Computed values

1. magnesium ruthenium germanide (MgRu2Ge2) (space group I4/mmm), (100) slab, 8.4 Å film: r²SCAN+SOC density of states within about 0.2 eV of the Fermi level 0.478 states/eV per atom